DFT results

Task: estimate the r2SCAN+rVV10 result for a shorted Hf$_{0.5}$Zr$_{0.5}$O$_{2}$ FeCAP (Pca21 phase, (001) orientation) with RuAl(110) on both sides (8 cation planes thick, ordered alloy, CsCl-type RuAl strained to fit the film, abrupt single-domain model, polarization counted from cubic fluorite, with 1/2 F added for each outermost cation at its top interface, polarized away from the top interface, at the interface that the polarization points toward) (remark: not checked against measurements; the film reconstructed here).
Answer: N$_{contacts}$/A for Zr(film)–Al(electrode) 6.3 per nm², minimum Zr(film)–Al(electrode) interatomic distance d$_{min}$ 2.80 Å, average Zr–Al contact length (Zr in the film, Al in the electrode) 3.05 Å, N$_{contacts}$/A for Hf(film)–Al(electrode) 6.3 per nm², minimum Hf(film)–Al(electrode) interatomic distance d$_{min}$ 2.83 Å and average Hf–Al contact length (Hf in the film, Al in the electrode) 3.19 Å